DFT results

MS-PBEl predicts that Mo substituting for Ta in TiTa2W3 (space group P4/mmm) (1 in 8) (remark: doubtful: it includes the strain energy of another functional's geometry) has a ΔE_sub of -0.1 eV.
hybrid DFT (HSE06) gives Zn on the Cd site in cadmium cyanamide (CdCN₂) (space group R3̄m) (substituted fraction x = 1/8) a ΔE_sub of -0.2 eV.
r2SCAN+D3(BJ)-ATM predicts that Ti on the Hf site in Hf1 Sc1 Zr6 (space group Amm2) (substituted fraction x = 1/4) has a ΔE_sub of 0.2 eV.
MACE-MPA-0 (machine-learned potential) gives Ru on the Cd site in chalcopyrite cadmium tin arsenide (substituted fraction x = 1/8) a ΔE_sub of 1.2 eV.
rVV10 predicts that As on the Se site (next to 3 Bi) in Ba2 Bi2 Se5 (space group P3̄m1) (substituted fraction x = 1/20) has a ΔE_sub of 1.5 eV.
rVV10 predicts that Cd on the In site in Ga1 In1 Se2 (space group Pmma) (substituted fraction x = 1/8) has a ΔE_sub of 0.5 eV.
MS0 gives Au on the Cu site in Cu2 Ni3 Y1 (space group P6/mmm) (substituted fraction x = 1/12) (remark: doubtful: it includes the strain energy of another functional's geometry) a ΔE_sub of -0.3 eV.
hybrid DFT (HSE06) predicts that Al on the B site in β-tungsten monoboride (space group Cmcm) (substituted fraction x = 1/14) has a ΔE_sub of 3.0 eV.
optB88-vdW gives Cl on the Ge site in antifluorite magnesium germanide (substituted fraction x = 1/16) (remark: doubtful: it includes the strain energy of another functional's geometry) a ΔE_sub of 0.2 eV.
TM predicts that Ti substituting for Ta in TaIrCoAl (space group P4mm) (1 in 8) (remark: doubtful: it includes the strain energy of another functional's geometry) has a ΔE_sub of -0.2 eV.
DFT (PBEsol) gives Ni on the Pt site in Fe5 Mn1 Pd1 Pt1 (space group Amm2) (substituted fraction x = 1/4) a ΔE_sub of 0.4 eV.
DFT (PBEsol) gives Ti on the Hf site in Ge1 Hf2 (space group I4/mcm) (substituted fraction x = 1/16) a ΔE_sub of 0.3 eV.